Simulation summary

compound, symmetry, theory, remark, TaSe2–NbSe2 mixing energy (R3m endmembers as reference) [meV/atom]
ordered Ta0.25Nb0.75Se2, "R3m, rhombohedral", MACE-MPA-0 (machine-learned potential), doubtful: it includes the strain energy of another functional's geometry, -3.097